Calculated properties

[DFT (PBEsol)] In6N5As [No. 157]: volume = 17.1 Å³/atom
[DFT (PBEsol)] CaZr2Pd2 [No. 139]: volume = 22.6 Å³/atom